Task: estimate the r2SCAN result for the complex formed by O at an interstitial site and F at an interstitial site in elemental silicon (Si) (charge state +1) (remark: such values missed their lab check; one k-point can split like atoms by about 0.3 eV; the frozen core may make Si's shifts 10 to 20% too large).
Answer: initial-state Si 2p binding-energy shift from the perfect crystal (mean over 2 atoms 3.9 Å from the defect's centre, the lower in value of 2 sorts there) 0.08 eV, initial-state Si 2p binding-energy shift from the perfect crystal (mean over 2 atoms 3.9 Å from the defect's centre, the higher in value of 2 sorts there) 0.39 eV, initial-state Si 2p binding-energy shift from the perfect crystal (mean over 2 atoms 4.1 Å from the defect's centre) 0.35 eV, initial-state Si 2p binding-energy shift from the perfect crystal (one atom 4.3 Å from the defect's centre, the lower in value of 2 sorts there) 0.20 eV and initial-state Si 2p binding-energy shift from the perfect crystal (mean over 2 atoms 4.3 Å from the defect's centre, the higher in value of 2 sorts there) 0.34 eV

Q: What does r2SCAN give for Cl on C's site next to a vacancy of Si in 4H-SiC (space group P63mc) (4H polytype, charge -1, on the Si site with 4 C at 1.88 to 1.89 Å and the C site with 4 Si at 1.88 to 1.90 Å) (remark: such values missed their lab check; the frozen core may make Si's shifts 10 to 20% too large)?
A: The initial-state Si 2p binding-energy shift from the perfect crystal (one atom 3.7 Å from the defect's centre, the higher in value of 2 sorts there) is -0.89 eV.

Task: estimate the r2SCAN result for interstitial Si in beta-Si3N4 (space group P63/m) (charge +2) (remark: such values missed their lab check; the frozen core may make Si's shifts 10 to 20% too large).
Answer: initial-state Si 2p binding-energy shift from the perfect crystal (one atom 3.1 Å from the defect's centre, the higher in value of 2 sorts there) 1.01 eV and initial-state Si 2p binding-energy shift from the perfect crystal (one atom 3.2 Å from the defect's centre) 1.32 eV

Q: What does r2SCAN give for S substituting for O in quartz (silicon dioxide) (space group P3221) (charge state 0) (remark: such values missed their lab check; the frozen core may make Si's shifts 10 to 20% too large)?
A: The initial-state Si 2p binding-energy shift from the perfect crystal (one atom 2.1 Å from the defect's centre, the lower in value of 2 sorts there) is -0.01 eV, the initial-state Si 2p binding-energy shift from the perfect crystal (one atom 2.1 Å from the defect's centre, the higher in value of 2 sorts there) is 0.07 eV, the initial-state Si 2p binding-energy shift from the perfect crystal (one atom 3.2 Å from the defect's centre) is 0.02 eV, the initial-state Si 2p binding-energy shift from the perfect crystal (one atom 3.5 Å from the defect's centre) is 0.06 eV and the initial-state Si 2p binding-energy shift from the perfect crystal (one atom 4.4 Å from the defect's centre) is 0.08 eV.